Computed values

crystal & case & functional & remark & C_Q (e²qQ/h) of ¹⁷O [MHz] & η (EFG) \\
\hline
reduced-density amorphous InGaZnO4 (ρ = 5.53 g cm⁻³) & O atom (bonded to 1 In, 1 Ga and 1 Zn; 3.38 Å from the defect) at an O vacancy (charge 0; the missing O was bonded to 1 In, 1 Ga and 1 Zn; nearest metals Zn at 1.4 Å, Ga at 1.7 Å, In at 1.9 Å, Zn at 2.8 Å and Zn at 3.4 Å) & r2SCAN meta-GGA & such values missed their lab check; a learned potential made the glass & 5.24 & 0.69 \\